MgZn₄STe₄ (I4̄m2) (+1.5% uniaxial strain along [110]) was studied in HSE06, where its lattice parameter a equals 4.305 Å, its unit-cell parameter c equals 30.17 Å, its D_calc equals 4.920 g cm⁻³, its ⟨d_NN⟩ equals 2.602 Å, its shortest center-to-vertex distance in the Zn coordination polyhedron equals 2.455 Å and its maximum first-shell Zn–neighbour separation r_max equals 2.653 Å.
fct FePt (at 2 GPa) was studied in PBEsol, where its lattice parameter a equals 2.676 Å, its unit-cell parameter c equals 3.710 Å, its D_calc equals 15.69 g cm⁻³, its ⟨d_NN⟩ equals 2.650 Å, its shortest center-to-vertex distance in the Fe coordination polyhedron equals 2.650 Å and its maximum first-shell Fe–neighbour separation r_max equals 2.676 Å. As measured, FePt (ordered FePt, P4/mmm) at ambient pressure has a = 2.719, c = 3.722 Å (small tetragonal cell). As measured, FePt (tetraferroplatinum, P4/mmm) at ambient pressure has a density of 15.07 g/cm³.